transformation of HBr plus GaCl2(PH2)(H2O) into PH3 plus GaBrCl2(H2O) under aqueous conditions, undissociated species, c = 1 mol/L, pure H2O as implicit solvent only by ωB97M-V/C-PCM//B3LYP-D4 (remark: checked against only a few measurements) -> Gibbs energy of reaction at 25 °C -71.9 kJ/mol
transformation of HF plus SiF2(OH)2 into H2O plus SiF3(OH) under aqueous conditions, undissociated species, c = 1 mol/L, pure H2O as implicit solvent only by DLPNO-CCSD(T)/CBS//B3LYP-D4 plus ωB97M-V/SMD solvation (remark: checked against only a few measurements; the continuum hydrates HF too weakly) -> Gibbs energy of reaction at 25 °C -22.4 kJ/mol
transformation of H2O plus Si(OH)(SiH3)3 into Si(OH)2(SiH3)2 plus SiH4 under aqueous conditions, undissociated species, c = 1 mol/L, pure H2O as implicit solvent only by DLPNO-CCSD(T)/CBS//B3LYP-D4 plus ωB97M-V/SMD solvation (remark: checked against only a few measurements) -> Gibbs energy of reaction at 25 °C -93.1 kJ/mol
transformation of CH3C(O)OOH plus SiH2(GeH3)2 into CH3COOH plus SiH(OH)(GeH3)2 under aqueous conditions, undissociated species, c = 1 mol/L, pure H2O as implicit solvent only by DLPNO-CCSD(T)/CBS//B3LYP-D4 plus ωB97M-V/SMD solvation (remark: checked against only a few measurements) -> Gibbs energy of reaction at 25 °C -413.6 kJ/mol
aqueous reaction H2O2 + H16Si10 (SMILES [SiH2]1[SiH]2[SiH2][SiH]3[SiH2][SiH]1[SiH2][SiH]([SiH2]2)[SiH2]3) → H2O + H16OSi10 (SMILES O[Si]12[SiH2][SiH]3[SiH2][SiH]([SiH2][SiH]([SiH2]3)[SiH2]1)[SiH2]2), undissociated species, c = 1 mol/L, pure H2O as implicit solvent only by r²SCAN-D4/SMD//B3LYP-D4 (remark: checked against only a few measurements) -> Gibbs energy of reaction at 25 °C -391.7 kJ/mol
transformation of CH3C(O)OOH plus GeF(SiH3)3 into CH3COOH plus GeF(SiH3)2(OSiH3) under aqueous conditions, undissociated species, c = 1 mol/L, pure H2O as implicit solvent only by r²SCAN-D4/SMD//B3LYP-D4 (remark: checked against only a few measurements) -> Gibbs energy of reaction at 25 °C -423.4 kJ/mol
aqueous reaction HF + H16OSi10 (SMILES O[SiH]1[SiH]2[SiH2][SiH]3[SiH2][SiH]([SiH2]2)[SiH2][SiH]1[SiH2]3) → H15FOSi10 (SMILES O[Si]1(F)[SiH]2[SiH2][SiH]3[SiH2][SiH]([SiH2]2)[SiH2][SiH]1[SiH2]3) + H2, undissociated species, c = 1 mol/L, pure H2O as implicit solvent only by ωB97M-V/C-PCM//B3LYP-D4 (remark: checked against only a few measurements) -> Gibbs energy of reaction at 25 °C -111.4 kJ/mol
transformation of H2O plus SiH(GeH3)2(SiH3) into Si(OH)(GeH3)2(SiH3) plus H2 under aqueous conditions, undissociated species, c = 1 mol/L, pure H2O as implicit solvent only by ωB97M-V/SMD//B3LYP-D4 (remark: checked against only a few measurements) -> Gibbs energy of reaction at 25 °C -37.6 kJ/mol, electronic energy of reaction -23.9 kJ/mol